DFT results

r2SCAN+rVV10 run on hydroxylated (101) face of α-cristobalite SiO2 with 4.9 OH nm⁻² present as single silanols, gain peak (mostly the antisymmetric C-H stretch of CH3 bonded to C) in the infrared difference spectrum (after less before, reacting groups only, field normal to the surface, 20 cm-1 line width) of the step O-H* + Hf(NEt2)4 → O-Hf(NEt2)3* + HNEt2, 1.6 nm² surface cell (remark: not checked against measurements; the product may have lower forms) finished: infrared intensity gained (per cell, as that of one line of the same height) = 48 km/mol
r2SCAN+rVV10 run on a-InGaZnO4 with 6.9 surface OH sites per nm², gain peak (mostly the O-H stretch of OH bonded to Ga and In) in the infrared difference spectrum (after less before, reacting groups only, field normal to the surface, 20 cm-1 line width) of the step O-H* + O-AlCl2* → (O)2AlCl* + HCl (earlier: AlCl3 monomer binds at O-H and loses Cl as HCl), 1.2 nm² surface cell (remark: not checked against measurements; one small patch, and a learned potential made the glass; other bonds also changed, which the equation doesn't show; the product may have lower forms) finished: infrared intensity gained (per cell, as that of one line of the same height) = 11 km/mol